According to r2SCAN with HSE06 band edges, a Ni substitutional on Zn in calcium zinc oxide (CaZn₃O₄) (space group Cm) (site 2a at 0.24 0 0.89) (remark: further charges may be stable) has an emission linewidth at 300 K for hole capture by the 0 charge state of 0.51 eV.